[r²SCAN] Fe3AlC [#166]: distance between the nearest iron and carbon atoms = 1.91 Å, distance between the nearest iron and aluminum atoms = 2.65 Å
[r2SCAN+rVV10] Tl4YCl7 [C2/m]: distance between the nearest yttrium and chlorine atoms = 2.61 Å, distance between the nearest thallium and chlorine atoms = 2.81 Å
[r2SCAN+U+rVV10] C6H12K2MnN8O16 [P-1]: distance between the nearest potassium and oxygen atoms = 2.69 Å
[r²SCAN] BaAg3As2 [#12]: shortest As–As bond length = 2.61 Å, distance between the nearest silver and arsenic atoms = 2.66 Å, distance between the nearest barium and arsenic atoms = 3.36 Å
[r²SCAN] SrRhZnSn2 [#129]: distance between the nearest rhodium and tin atoms = 2.61 Å, distance between the nearest zinc and tin atoms = 2.79 Å, distance between the nearest strontium and tin atoms = 3.46 Å
[r²SCAN] Sc3RhGaAl2Sn2 [#38]: distance between the nearest rhodium and aluminum atoms = 2.59 Å, distance between the nearest rhodium and gallium atoms = 2.63 Å, distance between the nearest scandium and rhodium atoms = 2.72 Å, distance between the nearest aluminum and tin atoms = 2.77 Å
[r²SCAN] PuRh2Si2 [#139]: distance between the nearest rhodium and silicon atoms = 2.39 Å, distance between the nearest plutonium and silicon atoms = 3.12 Å
[r2SCAN+rVV10] C17H19ClO [P-1]: distance between the nearest hydrogen and oxygen atoms = 0.97 Å, distance between the nearest carbon and hydrogen atoms = 1.08 Å, shortest C–C bond length = 1.39 Å, distance between the nearest carbon and oxygen atoms = 1.43 Å, distance between the nearest carbon and chlorine atoms = 1.82 Å
[r²SCAN] La3NiPd3 [#44]: distance between the nearest nickel and palladium atoms = 2.47 Å, distance between the nearest lanthanum and nickel atoms = 2.82 Å, shortest Pd–Pd bond length = 2.82 Å, distance between the nearest lanthanum and palladium atoms = 3.02 Å
[r2SCAN+U] InGa2NpI6 [#146]: distance between the nearest neptunium and iodine atoms = 3.12 Å, distance between the nearest gallium and iodine atoms = 3.24 Å, distance between the nearest indium and iodine atoms = 3.45 Å
[r²SCAN] Zr2P [#62]: distance between the nearest zirconium and phosphorus atoms = 2.65 Å
[r2SCAN+rVV10] C13H20Cl2N2Ru [#9]: distance between the nearest nitrogen and hydrogen atoms = 1.02 Å, distance between the nearest hydrogen and carbon atoms = 1.08 Å, distance between the nearest nitrogen and carbon atoms = 1.33 Å, shortest C–C bond length = 1.36 Å, distance between the nearest nitrogen and ruthenium atoms = 2.17 Å, distance between the nearest hydrogen and chlorine atoms = 2.36 Å